DFT results

Task: estimate the HSE06 result for rock-salt MgSe in Fm-3m.
Answer: minimum vertical separation between the two lowest conduction bands near the CBM (HSE06, up to 5 eV) 2.11 eV

Task: estimate the r2SCAN+rVV10 result for Sb₂Te₂Se(0001) covered by Ba₂Nb₅O₉(001).
Answer: shortest nearest-neighbour distance across the interface 3.27 angstrom and interfacial dipole energy -2.29 eV